First-principles data

1. freestanding ZrO2 membrane with (001) faces and 7 cation layers, derived from the monoclinic P21/c polymorph, pristine surface: r2SCAN+rVV10 (remark: not checked against measurements) tensile (+) or compressive (−) surface stress along the cell's 5.13 Å axis 2.79 N/m, surface stress perpendicular to the 5.13 Å cell edge (tensile positive) 4.37 N/m, abs. shear surface stress (along the 5.13 Å cell axis) 0.02 N/m